DFT results

| Formula | Case | Method | Remark | per-atom dissociation energy of the supported cluster into isolated adatoms [eV] | Adatom detachment energy (one atom, final state an isolated adatom) [eV] |
|---|---|---|---|---|---|
| tantalum cluster (n = 3) on a bare GaN(10-10) substrate | most stable cluster geometry obtained, surface reaction not included | rev-vdW-DF2 | the same calculation in r2SCAN+rVV10 missed its lab check; the intact adatom is only metastable; rests on an intact structure that is metastable against reacting with the surface; the flat form isn't level | -0.02 | 0.69 |